Relaxed structures from a DFT study of adsorbed atomic P on the (0001) surface of Ru (P63/mmc); unreconstructed, on the vicinal (01-19) surface with terraces 10.5 Å wide on average, between A and B steps in turn, one P per 8.1 Å of step

They can include metastable forms, forms that only their symmetry keeps from distorting, and reference structures, such as a clean host or a free molecule. Many lattices were held, and may come from another functional.

A slab (1 P and 138 Ru atoms), relaxed in PBEsol with the first 69 atoms held:
139
Lattice="8.0601 0 0 4.0301 21.3647 0 0 0 24.2" pbc="T T F"
Ru 2.687 12.112 5.488
Ru 5.373 12.112 5.488
Ru 8.06 12.112 5.488
Ru 1.343 1.81 5.565
Ru 4.03 1.81 5.565
Ru 6.717 1.81 5.565
Ru 4.03 14.392 5.949
Ru 6.717 14.392 5.949
Ru 9.403 14.392 5.949
Ru 2.687 4.09 6.026
Ru 5.373 4.09 6.026
Ru 8.06 4.09 6.026
Ru 5.373 16.673 6.41
Ru 8.06 16.673 6.41
Ru 10.747 16.673 6.41
Ru 1.343 6.371 6.487
Ru 4.03 6.371 6.487
Ru 6.717 6.371 6.487
Ru 2.687 8.651 6.949
Ru 5.373 8.651 6.949
Ru 8.06 8.651 6.949
Ru 4.03 18.954 6.872
Ru 6.717 18.954 6.872
Ru 9.403 18.954 6.872
Ru 5.373 21.234 7.333
Ru 8.06 21.234 7.333
Ru 10.747 21.234 7.333
Ru 4.03 10.932 7.41
Ru 6.717 10.932 7.41
Ru 9.403 10.932 7.41
Ru 2.687 2.15 7.794
Ru 5.373 2.15 7.794
Ru 8.06 2.15 7.794
Ru 2.687 13.213 7.871
Ru 5.373 13.213 7.871
Ru 8.06 13.213 7.871
Ru 1.343 4.431 8.255
Ru 4.03 4.431 8.255
Ru 6.717 4.431 8.255
Ru 4.03 15.493 8.332
Ru 6.717 15.493 8.332
Ru 9.403 15.493 8.332
Ru 2.687 6.711 8.717
Ru 5.373 6.711 8.717
Ru 8.06 6.711 8.717
Ru 5.373 17.774 8.793
Ru 8.06 17.774 8.793
Ru 10.747 17.774 8.793
Ru 4.03 8.992 9.178
Ru 6.717 8.992 9.178
Ru 9.403 8.992 9.178
Ru 4.03 20.054 9.255
Ru 6.717 20.054 9.255
Ru 9.403 20.054 9.255
Ru 2.687 11.272 9.639
Ru 5.373 11.272 9.639
Ru 8.06 11.272 9.639
Ru 1.343 0.97 9.716
Ru 4.03 0.97 9.716
Ru 6.717 0.97 9.716
Ru 4.03 13.553 10.1
Ru 6.717 13.553 10.1
Ru 9.403 13.553 10.1
Ru 2.687 3.251 10.177
Ru 5.373 3.251 10.177
Ru 8.06 3.251 10.177
Ru 5.373 15.834 10.562
Ru 8.06 15.834 10.562
Ru 10.747 15.834 10.562
Ru 1.344 5.528 10.649
Ru 4.03 5.528 10.649
Ru 6.717 5.528 10.63
Ru 4.029 18.12 11.009
Ru 6.717 18.117 11.01
Ru 9.404 18.12 11.009
Ru 2.687 7.821 11.092
Ru 5.371 7.825 11.09
Ru 8.063 7.825 11.09
Ru 5.372 20.413 11.496
Ru 8.062 20.413 11.496
Ru 10.747 20.406 11.495
Ru 4.03 10.114 11.558
Ru 6.717 10.117 11.556
Ru 9.403 10.114 11.558
Ru 2.687 1.303 11.935
Ru 5.367 1.304 11.968
Ru 8.066 1.304 11.968
Ru 2.687 12.382 12.036
Ru 5.372 12.38 12.035
Ru 8.061 12.38 12.035
Ru 1.345 3.585 12.425
Ru 4.029 3.585 12.425
Ru 6.717 3.592 12.429
Ru 4.03 14.653 12.513
Ru 6.717 14.653 12.512
Ru 9.403 14.653 12.513
Ru 5.382 5.88 12.847
Ru 8.051 5.88 12.847
Ru 2.687 5.862 12.88
Ru 5.373 16.925 12.942
Ru 8.061 16.925 12.942
Ru 10.747 16.924 12.945
Ru 4.034 8.141 13.323
Ru 6.717 8.15 13.321
Ru 9.399 8.141 13.323
Ru 4.035 19.208 13.396
Ru 6.717 19.214 13.398
Ru 9.399 19.208 13.396
Ru 2.687 10.471 13.824
Ru 5.375 10.468 13.825
Ru 8.059 10.468 13.825
Ru 1.343 0.151 13.87
Ru 4.031 0.151 13.87
Ru 6.717 0.164 13.887
Ru 4.03 12.738 14.205
Ru 6.717 12.739 14.203
Ru 9.403 12.738 14.205
Ru 2.687 2.419 14.319
Ru 5.409 2.409 14.268
Ru 8.025 2.409 14.268
Ru 5.374 14.996 14.648
Ru 8.059 14.996 14.648
Ru 6.717 4.688 14.708
Ru 10.747 14.994 14.652
Ru 1.337 4.679 14.783
Ru 4.037 4.679 14.783
Ru 4.03 17.306 15.097
Ru 6.717 17.304 15.096
Ru 9.404 17.306 15.097
Ru 2.687 7.032 15.166
Ru 5.366 7.02 15.155
Ru 8.067 7.02 15.155
Ru 5.372 19.459 15.5
Ru 8.061 19.459 15.5
Ru 10.747 19.465 15.496
Ru 4.033 9.174 15.584
Ru 6.717 9.171 15.583
Ru 9.4 9.174 15.584
P 2.687 3.61 16.322

A slab (1 P and 138 Ru atoms), relaxed in PBEsol with the first 69 atoms held:
139
Lattice="8.0601 0 0 4.0301 21.3647 0 0 0 24.2" pbc="T T F"
Ru 2.687 12.112 5.488
Ru 5.373 12.112 5.488
Ru 8.06 12.112 5.488
Ru 1.343 1.81 5.565
Ru 4.03 1.81 5.565
Ru 6.717 1.81 5.565
Ru 4.03 14.392 5.949
Ru 6.717 14.392 5.949
Ru 9.403 14.392 5.949
Ru 2.687 4.09 6.026
Ru 5.373 4.09 6.026
Ru 8.06 4.09 6.026
Ru 5.373 16.673 6.41
Ru 8.06 16.673 6.41
Ru 10.747 16.673 6.41
Ru 1.343 6.371 6.487
Ru 4.03 6.371 6.487
Ru 6.717 6.371 6.487
Ru 2.687 8.651 6.949
Ru 5.373 8.651 6.949
Ru 8.06 8.651 6.949
Ru 4.03 18.954 6.872
Ru 6.717 18.954 6.872
Ru 9.403 18.954 6.872
Ru 5.373 21.234 7.333
Ru 8.06 21.234 7.333
Ru 10.747 21.234 7.333
Ru 4.03 10.932 7.41
Ru 6.717 10.932 7.41
Ru 9.403 10.932 7.41
Ru 2.687 2.15 7.794
Ru 5.373 2.15 7.794
Ru 8.06 2.15 7.794
Ru 2.687 13.213 7.871
Ru 5.373 13.213 7.871
Ru 8.06 13.213 7.871
Ru 1.343 4.431 8.255
Ru 4.03 4.431 8.255
Ru 6.717 4.431 8.255
Ru 4.03 15.493 8.332
Ru 6.717 15.493 8.332
Ru 9.403 15.493 8.332
Ru 2.687 6.711 8.717
Ru 5.373 6.711 8.717
Ru 8.06 6.711 8.717
Ru 5.373 17.774 8.793
Ru 8.06 17.774 8.793
Ru 10.747 17.774 8.793
Ru 4.03 8.992 9.178
Ru 6.717 8.992 9.178
Ru 9.403 8.992 9.178
Ru 4.03 20.054 9.255
Ru 6.717 20.054 9.255
Ru 9.403 20.054 9.255
Ru 2.687 11.272 9.639
Ru 5.373 11.272 9.639
Ru 8.06 11.272 9.639
Ru 1.343 0.97 9.716
Ru 4.03 0.97 9.716
Ru 6.717 0.97 9.716
Ru 4.03 13.553 10.1
Ru 6.717 13.553 10.1
Ru 9.403 13.553 10.1
Ru 2.687 3.251 10.177
Ru 5.373 3.251 10.177
Ru 8.06 3.251 10.177
Ru 5.373 15.834 10.562
Ru 8.06 15.834 10.562
Ru 10.747 15.834 10.562
Ru 1.343 5.53 10.637
Ru 4.029 5.528 10.635
Ru 6.718 5.528 10.635
Ru 4.029 18.118 11.013
Ru 6.717 18.118 11.013
Ru 9.403 18.126 11.003
Ru 2.686 7.817 11.092
Ru 5.373 7.821 11.09
Ru 8.061 7.817 11.092
Ru 5.373 20.414 11.491
Ru 8.058 20.418 11.491
Ru 10.749 20.418 11.491
Ru 4.029 10.107 11.556
Ru 6.718 10.107 11.556
Ru 9.403 10.115 11.555
Ru 2.685 1.313 11.964
Ru 5.373 1.311 11.965
Ru 8.062 1.313 11.964
Ru 2.687 12.378 12.046
Ru 5.373 12.369 12.047
Ru 8.06 12.378 12.046
Ru 1.343 3.586 12.424
Ru 4.029 3.586 12.425
Ru 6.718 3.586 12.425
Ru 4.026 14.65 12.518
Ru 6.721 14.65 12.518
Ru 9.403 14.655 12.506
Ru 2.687 5.86 12.877
Ru 5.373 5.858 12.875
Ru 8.06 5.86 12.877
Ru 5.373 16.926 12.937
Ru 8.065 16.932 12.943
Ru 10.742 16.932 12.943
Ru 4.034 8.123 13.316
Ru 6.713 8.123 13.316
Ru 9.403 8.134 13.322
Ru 4.034 19.223 13.394
Ru 6.713 19.223 13.394
Ru 9.403 19.231 13.398
Ru 2.692 10.455 13.817
Ru 5.373 10.451 13.818
Ru 8.055 10.455 13.817
Ru 1.343 0.17 13.886
Ru 4.031 0.162 13.877
Ru 6.716 0.162 13.877
Ru 9.403 12.602 14.242
Ru 4.067 12.715 14.196
Ru 6.679 12.715 14.196
Ru 2.685 2.43 14.271
Ru 5.373 2.43 14.27
Ru 8.062 2.43 14.271
Ru 1.343 4.692 14.727
Ru 4.03 4.687 14.727
Ru 6.716 4.687 14.727
Ru 5.373 14.995 14.661
Ru 7.97 15.062 14.716
Ru 10.836 15.062 14.716
Ru 4.029 17.311 15.097
Ru 6.718 17.311 15.097
Ru 9.403 17.369 15.095
Ru 2.685 7.009 15.163
Ru 5.373 7.001 15.163
Ru 8.062 7.009 15.163
Ru 5.373 19.492 15.5
Ru 8.044 19.486 15.5
Ru 10.763 19.486 15.5
Ru 4.031 9.159 15.58
Ru 6.715 9.159 15.58
Ru 9.403 9.171 15.584
P 9.403 13.944 16.097

A slab (1 P and 138 Ru atoms), relaxed in PBEsol with the first 69 atoms held:
139
Lattice="8.0601 0 0 4.0301 21.3647 0 0 0 24.2" pbc="T T F"
Ru 2.687 12.112 5.488
Ru 5.373 12.112 5.488
Ru 8.06 12.112 5.488
Ru 1.343 1.81 5.565
Ru 4.03 1.81 5.565
Ru 6.717 1.81 5.565
Ru 4.03 14.392 5.949
Ru 6.717 14.392 5.949
Ru 9.403 14.392 5.949
Ru 2.687 4.09 6.026
Ru 5.373 4.09 6.026
Ru 8.06 4.09 6.026
Ru 5.373 16.673 6.41
Ru 8.06 16.673 6.41
Ru 10.747 16.673 6.41
Ru 1.343 6.371 6.487
Ru 4.03 6.371 6.487
Ru 6.717 6.371 6.487
Ru 2.687 8.651 6.949
Ru 5.373 8.651 6.949
Ru 8.06 8.651 6.949
Ru 4.03 18.954 6.872
Ru 6.717 18.954 6.872
Ru 9.403 18.954 6.872
Ru 5.373 21.234 7.333
Ru 8.06 21.234 7.333
Ru 10.747 21.234 7.333
Ru 4.03 10.932 7.41
Ru 6.717 10.932 7.41
Ru 9.403 10.932 7.41
Ru 2.687 2.15 7.794
Ru 5.373 2.15 7.794
Ru 8.06 2.15 7.794
Ru 2.687 13.213 7.871
Ru 5.373 13.213 7.871
Ru 8.06 13.213 7.871
Ru 1.343 4.431 8.255
Ru 4.03 4.431 8.255
Ru 6.717 4.431 8.255
Ru 4.03 15.493 8.332
Ru 6.717 15.493 8.332
Ru 9.403 15.493 8.332
Ru 2.687 6.711 8.717
Ru 5.373 6.711 8.717
Ru 8.06 6.711 8.717
Ru 5.373 17.774 8.793
Ru 8.06 17.774 8.793
Ru 10.747 17.774 8.793
Ru 4.03 8.992 9.178
Ru 6.717 8.992 9.178
Ru 9.403 8.992 9.178
Ru 4.03 20.054 9.255
Ru 6.717 20.054 9.255
Ru 9.403 20.054 9.255
Ru 2.687 11.272 9.639
Ru 5.373 11.272 9.639
Ru 8.06 11.272 9.639
Ru 1.343 0.97 9.716
Ru 4.03 0.97 9.716
Ru 6.717 0.97 9.716
Ru 4.03 13.553 10.1
Ru 6.717 13.553 10.1
Ru 9.403 13.553 10.1
Ru 2.687 3.251 10.177
Ru 5.373 3.251 10.177
Ru 8.06 3.251 10.177
Ru 5.373 15.834 10.562
Ru 8.06 15.834 10.562
Ru 10.747 15.834 10.562
Ru 1.344 5.53 10.643
Ru 4.03 5.532 10.622
Ru 6.717 5.53 10.643
Ru 4.03 18.118 11.008
Ru 6.717 18.12 11.009
Ru 9.403 18.12 11.009
Ru 2.69 7.822 11.096
Ru 5.37 7.822 11.096
Ru 8.06 7.82 11.102
Ru 6.719 10.116 11.548
Ru 9.401 10.116 11.548
Ru 5.373 20.41 11.493
Ru 8.06 20.414 11.495
Ru 10.748 20.41 11.493
Ru 4.03 10.107 11.562
Ru 2.687 1.31 11.964
Ru 5.373 1.31 11.964
Ru 8.06 1.311 11.961
Ru 2.689 12.382 12.034
Ru 5.371 12.382 12.034
Ru 8.06 12.377 12.036
Ru 1.34 3.579 12.425
Ru 4.03 3.585 12.428
Ru 6.72 3.579 12.425
Ru 4.03 14.653 12.514
Ru 6.718 14.654 12.513
Ru 9.403 14.654 12.513
Ru 2.69 5.865 12.879
Ru 5.37 5.865 12.879
Ru 8.06 5.871 12.874
Ru 5.373 16.925 12.943
Ru 8.06 16.924 12.942
Ru 10.747 16.925 12.943
Ru 4.03 8.123 13.322
Ru 6.71 8.146 13.325
Ru 9.41 8.146 13.325
Ru 4.03 19.209 13.394
Ru 6.718 19.209 13.395
Ru 9.402 19.209 13.395
Ru 2.671 10.482 13.812
Ru 5.389 10.482 13.812
Ru 1.342 0.158 13.881
Ru 4.03 0.153 13.875
Ru 6.718 0.158 13.881
Ru 8.06 10.471 13.851
Ru 4.03 12.734 14.203
Ru 6.719 12.741 14.202
Ru 9.401 12.741 14.202
Ru 2.678 2.421 14.27
Ru 5.382 2.421 14.27
Ru 8.06 2.398 14.267
Ru 5.372 14.998 14.65
Ru 10.748 14.998 14.65
Ru 1.34 4.69 14.727
Ru 4.03 4.656 14.716
Ru 6.72 4.69 14.727
Ru 8.06 14.995 14.65
Ru 4.03 17.306 15.097
Ru 6.716 17.306 15.097
Ru 9.404 17.306 15.097
Ru 2.601 6.919 15.216
Ru 5.459 6.919 15.216
Ru 8.06 7.021 15.176
Ru 5.374 19.463 15.496
Ru 8.06 19.46 15.498
Ru 10.747 19.463 15.496
Ru 6.748 9.197 15.585
Ru 9.372 9.197 15.585
Ru 4.03 9.269 15.556
P 4.03 7.454 16.94

A slab (1 P and 138 Ru atoms), relaxed in PBEsol with the first 69 atoms held:
139
Lattice="8.0601 0 0 4.0301 21.3647 0 0 0 24.2" pbc="T T F"
Ru 2.687 12.112 5.488
Ru 5.373 12.112 5.488
Ru 8.06 12.112 5.488
Ru 1.343 1.81 5.565
Ru 4.03 1.81 5.565
Ru 6.717 1.81 5.565
Ru 4.03 14.392 5.949
Ru 6.717 14.392 5.949
Ru 9.403 14.392 5.949
Ru 2.687 4.09 6.026
Ru 5.373 4.09 6.026
Ru 8.06 4.09 6.026
Ru 5.373 16.673 6.41
Ru 8.06 16.673 6.41
Ru 10.747 16.673 6.41
Ru 1.343 6.371 6.487
Ru 4.03 6.371 6.487
Ru 6.717 6.371 6.487
Ru 2.687 8.651 6.949
Ru 5.373 8.651 6.949
Ru 8.06 8.651 6.949
Ru 4.03 18.954 6.872
Ru 6.717 18.954 6.872
Ru 9.403 18.954 6.872
Ru 5.373 21.234 7.333
Ru 8.06 21.234 7.333
Ru 10.747 21.234 7.333
Ru 4.03 10.932 7.41
Ru 6.717 10.932 7.41
Ru 9.403 10.932 7.41
Ru 2.687 2.15 7.794
Ru 5.373 2.15 7.794
Ru 8.06 2.15 7.794
Ru 2.687 13.213 7.871
Ru 5.373 13.213 7.871
Ru 8.06 13.213 7.871
Ru 1.343 4.431 8.255
Ru 4.03 4.431 8.255
Ru 6.717 4.431 8.255
Ru 4.03 15.493 8.332
Ru 6.717 15.493 8.332
Ru 9.403 15.493 8.332
Ru 2.687 6.711 8.717
Ru 5.373 6.711 8.717
Ru 8.06 6.711 8.717
Ru 5.373 17.774 8.793
Ru 8.06 17.774 8.793
Ru 10.747 17.774 8.793
Ru 4.03 8.992 9.178
Ru 6.717 8.992 9.178
Ru 9.403 8.992 9.178
Ru 4.03 20.054 9.255
Ru 6.717 20.054 9.255
Ru 9.403 20.054 9.255
Ru 2.687 11.272 9.639
Ru 5.373 11.272 9.639
Ru 8.06 11.272 9.639
Ru 1.343 0.97 9.716
Ru 4.03 0.97 9.716
Ru 6.717 0.97 9.716
Ru 4.03 13.553 10.1
Ru 6.717 13.553 10.1
Ru 9.403 13.553 10.1
Ru 2.687 3.251 10.177
Ru 5.373 3.251 10.177
Ru 8.06 3.251 10.177
Ru 5.373 15.834 10.562
Ru 8.06 15.834 10.562
Ru 10.747 15.834 10.562
Ru 1.343 5.531 10.636
Ru 4.03 5.531 10.636
Ru 6.717 5.531 10.637
Ru 4.026 18.117 11.023
Ru 6.717 18.123 11.007
Ru 9.407 18.117 11.023
Ru 2.687 7.818 11.092
Ru 5.373 7.821 11.092
Ru 8.061 7.821 11.092
Ru 5.377 20.418 11.492
Ru 8.057 20.418 11.492
Ru 10.747 20.409 11.514
Ru 4.029 10.113 11.559
Ru 6.717 10.113 11.557
Ru 9.404 10.113 11.559
Ru 2.687 1.308 11.968
Ru 5.373 1.312 11.964
Ru 8.06 1.312 11.964
Ru 2.687 12.374 12.035
Ru 5.373 12.375 12.036
Ru 8.06 12.375 12.036
Ru 1.343 3.588 12.423
Ru 4.03 3.588 12.423
Ru 6.717 3.583 12.427
Ru 6.717 14.643 12.516
Ru 4.032 14.653 12.519
Ru 9.402 14.653 12.519
Ru 2.687 5.863 12.874
Ru 5.374 5.865 12.875
Ru 8.06 5.865 12.875
Ru 5.384 16.921 12.92
Ru 8.05 16.921 12.92
Ru 10.747 16.923 12.949
Ru 4.031 8.137 13.321
Ru 6.717 8.141 13.32
Ru 9.403 8.137 13.321
Ru 4.035 19.215 13.396
Ru 6.717 19.205 13.382
Ru 9.398 19.215 13.396
Ru 2.687 10.461 13.824
Ru 5.373 10.459 13.826
Ru 8.06 10.459 13.826
Ru 1.34 0.164 13.885
Ru 4.034 0.164 13.885
Ru 6.717 0.193 13.882
Ru 4.031 12.735 14.202
Ru 6.717 12.73 14.205
Ru 9.402 12.735 14.202
Ru 2.687 2.433 14.268
Ru 5.37 2.43 14.274
Ru 8.064 2.43 14.274
Ru 5.373 14.985 14.643
Ru 8.061 14.985 14.643
Ru 10.747 14.969 14.65
Ru 1.343 4.694 14.725
Ru 4.031 4.694 14.725
Ru 6.717 4.694 14.725
Ru 4.033 17.299 15.146
Ru 6.717 17.329 15.086
Ru 9.401 17.299 15.146
Ru 2.687 7.008 15.162
Ru 5.373 7.008 15.161
Ru 8.061 7.008 15.161
Ru 5.408 19.48 15.495
Ru 8.026 19.48 15.495
Ru 10.747 19.479 15.52
Ru 4.03 9.165 15.584
Ru 6.717 9.164 15.584
Ru 9.403 9.165 15.584
P 10.747 17.706 17.004

A slab (1 P and 138 Ru atoms), relaxed in PBEsol with the first 69 atoms held:
139
Lattice="8.0601 0 0 4.0301 21.3647 0 0 0 24.2" pbc="T T F"
Ru 2.687 12.112 5.488
Ru 5.373 12.112 5.488
Ru 8.06 12.112 5.488
Ru 1.343 1.81 5.565
Ru 4.03 1.81 5.565
Ru 6.717 1.81 5.565
Ru 4.03 14.392 5.949
Ru 6.717 14.392 5.949
Ru 9.403 14.392 5.949
Ru 2.687 4.09 6.026
Ru 5.373 4.09 6.026
Ru 8.06 4.09 6.026
Ru 5.373 16.673 6.41
Ru 8.06 16.673 6.41
Ru 10.747 16.673 6.41
Ru 1.343 6.371 6.487
Ru 4.03 6.371 6.487
Ru 6.717 6.371 6.487
Ru 2.687 8.651 6.949
Ru 5.373 8.651 6.949
Ru 8.06 8.651 6.949
Ru 4.03 18.954 6.872
Ru 6.717 18.954 6.872
Ru 9.403 18.954 6.872
Ru 5.373 21.234 7.333
Ru 8.06 21.234 7.333
Ru 10.747 21.234 7.333
Ru 4.03 10.932 7.41
Ru 6.717 10.932 7.41
Ru 9.403 10.932 7.41
Ru 2.687 2.15 7.794
Ru 5.373 2.15 7.794
Ru 8.06 2.15 7.794
Ru 2.687 13.213 7.871
Ru 5.373 13.213 7.871
Ru 8.06 13.213 7.871
Ru 1.343 4.431 8.255
Ru 4.03 4.431 8.255
Ru 6.717 4.431 8.255
Ru 4.03 15.493 8.332
Ru 6.717 15.493 8.332
Ru 9.403 15.493 8.332
Ru 2.687 6.711 8.717
Ru 5.373 6.711 8.717
Ru 8.06 6.711 8.717
Ru 5.373 17.774 8.793
Ru 8.06 17.774 8.793
Ru 10.747 17.774 8.793
Ru 4.03 8.992 9.178
Ru 6.717 8.992 9.178
Ru 9.403 8.992 9.178
Ru 4.03 20.054 9.255
Ru 6.717 20.054 9.255
Ru 9.403 20.054 9.255
Ru 2.687 11.272 9.639
Ru 5.373 11.272 9.639
Ru 8.06 11.272 9.639
Ru 1.343 0.97 9.716
Ru 4.03 0.97 9.716
Ru 6.717 0.97 9.716
Ru 4.03 13.553 10.1
Ru 6.717 13.553 10.1
Ru 9.403 13.553 10.1
Ru 2.687 3.251 10.177
Ru 5.373 3.251 10.177
Ru 8.06 3.251 10.177
Ru 5.373 15.834 10.562
Ru 8.06 15.834 10.562
Ru 10.747 15.834 10.562
Ru 1.343 5.524 10.642
Ru 4.03 5.524 10.642
Ru 6.717 5.533 10.638
Ru 4.027 18.119 11.016
Ru 6.717 18.122 11.016
Ru 9.406 18.119 11.016
Ru 2.687 7.817 11.096
Ru 5.372 7.819 11.093
Ru 8.062 7.819 11.093
Ru 5.371 20.4 11.483
Ru 8.062 20.4 11.483
Ru 10.747 20.412 11.479
Ru 4.029 10.113 11.558
Ru 6.717 10.113 11.557
Ru 9.404 10.113 11.558
Ru 5.385 1.327 11.948
Ru 8.048 1.327 11.948
Ru 2.687 1.328 11.959
Ru 2.687 12.38 12.035
Ru 5.372 12.378 12.035
Ru 8.061 12.378 12.035
Ru 1.353 3.574 12.444
Ru 4.021 3.574 12.444
Ru 6.717 3.589 12.436
Ru 4.03 14.652 12.512
Ru 6.717 14.652 12.51
Ru 9.404 14.652 12.512
Ru 2.687 5.857 12.88
Ru 5.372 5.865 12.88
Ru 8.061 5.865 12.88
Ru 10.747 16.917 12.95
Ru 5.372 16.923 12.952
Ru 8.062 16.923 12.952
Ru 4.031 8.14 13.324
Ru 6.717 8.137 13.321
Ru 9.402 8.14 13.324
Ru 4.036 19.209 13.412
Ru 6.717 19.202 13.408
Ru 9.397 19.209 13.412
Ru 1.287 0.119 13.829
Ru 4.086 0.119 13.829
Ru 2.687 10.464 13.822
Ru 5.372 10.463 13.821
Ru 8.062 10.463 13.821
Ru 6.717 0.166 13.86
Ru 4.032 12.733 14.205
Ru 6.717 12.737 14.203
Ru 9.401 12.733 14.205
Ru 5.405 2.44 14.273
Ru 8.028 2.44 14.273
Ru 2.687 2.415 14.372
Ru 5.375 14.992 14.649
Ru 8.058 14.992 14.649
Ru 1.346 4.688 14.734
Ru 4.028 4.688 14.734
Ru 6.717 4.695 14.729
Ru 10.747 14.992 14.652
Ru 4.02 17.3 15.106
Ru 6.717 17.309 15.113
Ru 9.413 17.3 15.106
Ru 2.687 7.01 15.164
Ru 5.371 7.017 15.167
Ru 8.062 7.017 15.167
Ru 5.379 19.484 15.535
Ru 8.055 19.484 15.535
Ru 10.747 19.456 15.51
Ru 4.03 9.17 15.585
Ru 6.717 9.171 15.581
Ru 9.403 9.17 15.585
P 2.687 0.232 15.696

A slab (1 P and 138 Ru atoms), relaxed in PBEsol with the first 69 atoms held:
139
Lattice="8.0601 0 0 4.0301 21.3647 0 0 0 24.2" pbc="T T F"
Ru 2.687 12.112 5.488
Ru 5.373 12.112 5.488
Ru 8.06 12.112 5.488
Ru 1.343 1.81 5.565
Ru 4.03 1.81 5.565
Ru 6.717 1.81 5.565
Ru 4.03 14.392 5.949
Ru 6.717 14.392 5.949
Ru 9.403 14.392 5.949
Ru 2.687 4.09 6.026
Ru 5.373 4.09 6.026
Ru 8.06 4.09 6.026
Ru 5.373 16.673 6.41
Ru 8.06 16.673 6.41
Ru 10.747 16.673 6.41
Ru 1.343 6.371 6.487
Ru 4.03 6.371 6.487
Ru 6.717 6.371 6.487
Ru 2.687 8.651 6.949
Ru 5.373 8.651 6.949
Ru 8.06 8.651 6.949
Ru 4.03 18.954 6.872
Ru 6.717 18.954 6.872
Ru 9.403 18.954 6.872
Ru 5.373 21.234 7.333
Ru 8.06 21.234 7.333
Ru 10.747 21.234 7.333
Ru 4.03 10.932 7.41
Ru 6.717 10.932 7.41
Ru 9.403 10.932 7.41
Ru 2.687 2.15 7.794
Ru 5.373 2.15 7.794
Ru 8.06 2.15 7.794
Ru 2.687 13.213 7.871
Ru 5.373 13.213 7.871
Ru 8.06 13.213 7.871
Ru 1.343 4.431 8.255
Ru 4.03 4.431 8.255
Ru 6.717 4.431 8.255
Ru 4.03 15.493 8.332
Ru 6.717 15.493 8.332
Ru 9.403 15.493 8.332
Ru 2.687 6.711 8.717
Ru 5.373 6.711 8.717
Ru 8.06 6.711 8.717
Ru 5.373 17.774 8.793
Ru 8.06 17.774 8.793
Ru 10.747 17.774 8.793
Ru 4.03 8.992 9.178
Ru 6.717 8.992 9.178
Ru 9.403 8.992 9.178
Ru 4.03 20.054 9.255
Ru 6.717 20.054 9.255
Ru 9.403 20.054 9.255
Ru 2.687 11.272 9.639
Ru 5.373 11.272 9.639
Ru 8.06 11.272 9.639
Ru 1.343 0.97 9.716
Ru 4.03 0.97 9.716
Ru 6.717 0.97 9.716
Ru 4.03 13.553 10.1
Ru 6.717 13.553 10.1
Ru 9.403 13.553 10.1
Ru 2.687 3.251 10.177
Ru 5.373 3.251 10.177
Ru 8.06 3.251 10.177
Ru 5.373 15.834 10.562
Ru 8.06 15.834 10.562
Ru 10.747 15.834 10.562
Ru 1.343 5.532 10.633
Ru 4.03 5.532 10.633
Ru 6.717 5.53 10.636
Ru 4.029 18.119 11.009
Ru 6.717 18.121 11.008
Ru 9.404 18.119 11.009
Ru 2.687 7.819 11.104
Ru 5.376 7.821 11.091
Ru 8.057 7.821 11.091
Ru 5.375 20.413 11.495
Ru 8.058 20.413 11.495
Ru 10.747 20.413 11.495
Ru 4.03 10.113 11.571
Ru 6.717 10.113 11.556
Ru 9.403 10.113 11.571
Ru 2.687 1.307 11.966
Ru 5.373 1.311 11.966
Ru 8.06 1.311 11.966
Ru 2.687 12.384 12.039
Ru 5.37 12.383 12.039
Ru 8.064 12.383 12.039
Ru 1.338 3.584 12.428
Ru 4.035 3.584 12.428
Ru 6.717 3.579 12.426
Ru 4.031 14.652 12.516
Ru 6.717 14.66 12.51
Ru 9.403 14.652 12.516
Ru 2.687 5.853 12.852
Ru 5.368 5.859 12.876
Ru 8.065 5.859 12.876
Ru 5.372 16.929 12.943
Ru 8.061 16.929 12.943
Ru 10.747 16.929 12.946
Ru 4.029 8.134 13.314
Ru 6.717 8.141 13.313
Ru 9.405 8.134 13.314
Ru 4.031 19.212 13.396
Ru 6.717 19.21 13.397
Ru 9.402 19.212 13.396
Ru 2.687 10.467 13.825
Ru 5.385 10.48 13.803
Ru 8.048 10.48 13.803
Ru 1.341 0.162 13.882
Ru 4.032 0.162 13.882
Ru 6.717 0.156 13.882
Ru 4.032 12.737 14.208
Ru 9.401 12.737 14.208
Ru 6.717 12.755 14.207
Ru 2.687 2.423 14.267
Ru 5.37 2.421 14.273
Ru 8.064 2.421 14.273
Ru 5.375 14.998 14.649
Ru 8.058 14.998 14.649
Ru 1.335 4.688 14.72
Ru 4.038 4.688 14.72
Ru 6.717 4.696 14.726
Ru 10.747 14.999 14.653
Ru 4.03 17.311 15.1
Ru 6.717 17.307 15.098
Ru 9.403 17.311 15.1
Ru 2.687 6.989 15.209
Ru 5.407 6.989 15.154
Ru 8.027 6.989 15.154
Ru 5.374 19.465 15.498
Ru 8.06 19.465 15.498
Ru 10.747 19.465 15.498
Ru 4.03 9.17 15.615
Ru 6.717 9.18 15.559
Ru 9.404 9.17 15.615
P 2.687 8.161 17.21
